Compound	Symmetry	Case	Theory	Remark	Result	lab value
freestanding (110)-oriented HfO₂ thin film 8 cation layers thick, cut from the ferroelectric orthorhombic Pca2_1 phase	-	polar axis c, with 1 HCl taken up on each face per 36 Å² cell	r2SCAN+rVV10	not checked against measurements	surface energy (mean of both faces, relative to the crystal and free HCl at 0 K) 0.8 J/m2; energy relative to the bulk monoclinic (P21/c) phase and free HCl at 0 K 272.3 meV per cation; energy of the crystal that it was cut from relative to the bulk monoclinic (P21/c) phase 44.8 meV per cation; energy change from the bare film (per HCl taken up, negative if favorable) -2.902 eV	-
freestanding Hf₀.₅Zr₀.₅O₂ membrane with (110) faces and 6 cation layers, derived from the tetragonal P42/nmc polymorph	-	indexed on a 3.6 × 3.6 × 5.2 Å cell, Hf and Zr in alternate planes, at -1.5% biaxial strain, bare	r2SCAN on r2SCAN+rVV10 geometries	not checked against measurements; it may have no barrier to the lower form; only metastable	surface energy (mean of both faces, relative to the equally strained crystal) 1.8 J/m2; energy relative to the bulk monoclinic (P21/c) phase without strain 623.9 meV per cation; magnitude of the difference between its faces' vacuum levels 0.01 eV	-
molybdenum	Im3̄m	(433) surface plane, unreconstructed, vicinal to (211)	r2SCAN+rVV10 on rescaled PBEsol geometries	not checked against measurements	surface energy 3.6 J/m2	Mo (Im-3m): mean surface energy 1.96 J/m² (solid-vapor, at the melting point)
freestanding ZrO₂ membrane with (112) faces and 8 cation layers, derived from the tetragonal P42/nmc polymorph	-	indexed on a 3.6 × 3.6 × 5.2 Å cell, 1×2 cell, bare	LDA on r2SCAN+rVV10 geometries	not checked against measurements; it may have no barrier to the lower form; only metastable	surface energy (mean of both faces) 1.8 J/m2; energy relative to the bulk monoclinic (P21/c) phase 575.2 meV per cation; magnitude of the difference between its faces' vacuum levels 0.29 eV	-
free-standing slab model of the anatase (I41/amd) TiO₂ (100) surface containing 12 cation layers	-	bare	LDA on r2SCAN+rVV10 geometries	not checked against measurements	surface energy (mean of both faces) 0.9 J/m2; magnitude of the difference between its faces' vacuum levels 0.02 eV	-
free-standing α-Al₂O₃(011̄2) slab (corundum, R3̄c) with 8 cation layers	-	indexed on a 4.8 × 4.8 × 13.0 Å cell, in-plane lattice relaxed, with areas as cut, bare	LDA on r2SCAN+rVV10 geometries	not checked against measurements	surface energy (mean of both faces) 2.0 J/m2; energy relative to the bulk α (corundum, R-3c) phase 383.9 meV per cation; magnitude of the difference between its faces' vacuum levels 0.00 eV	-
NbAl3	I4/mmm	(213) surface, outer planes as cut: Al/Nb/Al/Al at depths of 0.0/0.4/0.7/1.1 Å, axes: 3.8 × 3.8 × 8.6 Å	rev-vdW-DF2	not checked against measurements	surface energy (at mid-range chemical potentials) 2.2 J/m2; surface energy (Al-poor limit) 2.1 J/m2; surface energy (Al-rich limit) 2.2 J/m2	-